Simulation summary

| formula | space group | case | theory | result |
|---|---|---|---|---|
| gallium monosulfide | - | free-standing 2D crystal, both in-plane lattice constants changed by +2.4% | r2SCAN+SOC | energy relative to the unstrained cell 10.91 meV/atom; mean in-plane stress, positive in tension 2.458 N/m |
| ordered Cd0.5Zn0.5SnO3 | R3 | - | MACE-MPA-0 (machine-learned potential) | bulk modulus 129 GPa |